{"formula": "loss of one H atom from adsorbed CH3CH(CH3)NCHCNCH(CH3)CH3 to the Co/Si-terminated CoSi(100) surface, leaving CH3CH(CH3)NCCHNC(CH3)CH3* and H*", "xc": "harmonic transition-state theory on optB88-vdW//rev-vdW-DF2", "remark": "the same calculation in rev-vdW-DF2 missed its lab check on barriers", "log10(k_f/s⁻¹) at 200 °C": 3.6, "log10(k_f/s⁻¹) at 300 °C": 5.1, "log10(k_f/s⁻¹) at 400 °C": 6.2, "log10 of the reverse rate constant in s⁻¹ at 300 °C, per site at unit coverages": 9.3}
{"formula": "Mo adatom on freestanding h-BN monolayer with a B vacancy, biaxially stretched by 2%", "case": "adsorbed state, 71-atom supercell of the sheet", "xc": "r²SCAN+rVV10", "highest occupied eigenvalue aligned to the electrostatic vacuum potential on the atom's side [eV]": -4.41, "LUMO energy relative to the vacuum level on the atom's side [eV]": -1.89}